{"formula": "pristine Al(111)", "case": "surface Al atom (bonded to 9 Al, and to Si of the adsorbate; 0.1 Å above the adsorbate-free surface's top heavy atom; one of 2 alike) beside the adsorbed product of the step SiH3* → SiH2* + H* (earlier: SiH4 dissociates at its bond to H), surface concentration Γ = 0.91 nm⁻²", "xc": "r2SCAN+rVV10", "remark": "the product may have lower forms", "length of the shortest aluminum–aluminum bond [Å]": 2.72, "Al-Al bond length (max) [Å]": 2.99, "aluminum–silicon bond distance to the adsorbate [Å]": 2.46}